According to r²SCAN, an O atom (bonded to 2 In and 1 Zn; 3.92 Å from the defect) at an O vacancy holding one H (charge -1; as H on metal; the missing O was bonded to 2 In and 1 Zn; nearest metals Zn at 1.4 Å, Ga at 1.5 Å, In at 2.4 Å, Zn at 2.9 Å and Zn at 3.5 Å) in amorphous InGaZnO4 (cooled at 3 K/ps) (remark: not checked against measurements; a learned potential made the glass; metals trap two of the electrons, and in HSE06 such forms are almost never as stable as charge +1; without the cell's charged background, about 0.2 eV higher per unit of positive charge; with the core hole its sign may differ) has an initial-state contribution to the O 1s binding energy shift from the average over O atoms in the defect-free film of -0.65 eV and an initial-state oxygen 1s core-electron binding energy minus that of the same atom without the defect of -0.01 eV.

At the optB88-vdW//r2SCAN+rVV10 level, the reaction O-H* + HfCp(OMe)3 → O-Hf(C5H5)(OMe)2* + MeOH (HfCp(OMe)3 = (cyclopentadienyl)trimethoxohafnium) on methylated amorphous SiO2 as a model for SiOCH, with 2.8 Si–CH3 nm⁻² and 1.4 OH nm⁻² (1.45 nm² cell) (remark: not checked against measurements; one patch of a glass that a learned potential made; the slab may have a lower form) shows a reaction energy with the products still adsorbed, referenced to the separated reactants of -1.52 eV, a net reaction energy with reactants and products at infinite separation of -0.94 eV and an energy required to desorb the gaseous product of 0.58 eV.